Task: estimate the r2SCAN ΔSCF on r2SCAN+rVV10 geometries result for an F atom (bonded to Cl; accepting an H bond from O) of intact adsorbed ClF3 on hydroxylated (-111) surface of monoclinic ZrO2 with 4.5 bridging OH groups per nm² (coverage 0.75 × 10¹⁴ cm⁻²) (remark: its lab check passed, but had no case like this; at best metastable, as a reacted form is lower; less sure, as electrons probably drifted into a level that the hole pulls down).
Answer: F 1s core-level binding energy (CLBE, from the surface's pre-adsorption vacuum level, aligned to one measured peak) 689.89 eV

Task: estimate the r2SCAN ΔSCF on r2SCAN+rVV10 geometries result for a surface F atom (bonded to Hf, and to Mg of the adsorbate; 0.1 Å above the adsorbate-free surface's top heavy atom) beside intact adsorbed MgCp2 on fluorinated monoclinic HfO2(-111), with 18.3 F per nm² (coverage 0.76 per nm²) (remark: its lab check passed, but had no case like this; the surface is metastable, as it has a lower form; partly dissociated, with a bond stretched by over 18%; a bond of the surface opens).
Answer: F 1s core-level binding energy (CLBE, from the surface's pre-adsorption vacuum level, aligned to one measured peak) 692.67 eV

Task: estimate the r2SCAN ΔSCF on r2SCAN+rVV10 geometries result for an F atom (in ClF2; bonded to Cl; accepting an H bond from O) of reacted ClF3 (split into ClF2 (on O and Zn) and F (on Zn)) on hydroxylated (0001) surface of wurtzite ZnO with 5.6 bridging OH groups per nm² (coverage 0.92 × 10¹⁴ cm⁻²) (remark: its lab check passed, but had no case like this; the slab has an unscreened polarization field; the slab's own field lowers the top's lines by roughly 0.2 eV against the substrate's; other products may be lower; less sure, as electrons probably drifted into a level that the hole pulls down).
Answer: F 1s core-level binding energy (CLBE, from the surface's pre-adsorption vacuum level, aligned to one measured peak) 688.04 eV

Task: estimate the HSE06 ΔSCF on r2SCAN+rVV10 geometries result for an F atom (bonded to Si of the surface; F-surface Si 1.59 Å; one of 3 alike) of reacted SF6 (split into F2S (on N) and 4 × F (on Si)) on bare (0001) face of beta-Si3N4 (coverage 0.67 × 10¹⁴ cm⁻²) (remark: its lab check passed, but had no case like this; the surface is metastable, as it has a lower form; other products may be lower).
Answer: F 1s core-level binding energy (CLBE, from the surface's pre-adsorption vacuum level, aligned to one measured peak) 691.38 eV